- a-InGaZnO4 (cooling rate 3 K/ps), O atom (bonded to 2 Ga and 2 Zn at 1.93 to 2.06 Å), pristine structure from quench run 4: r2SCAN (remark: such values missed their lab check; a learned potential made the glass) ¹⁷O quadrupolar coupling constant C_Q 3.12 MHz, ηQ 0.60